Calculated properties

DFT-PBEsol gives tetragonal MgRu<sub>2</sub>B<sub>2</sub> [P4/mbm] a V/N of 10.5 Å3/atom.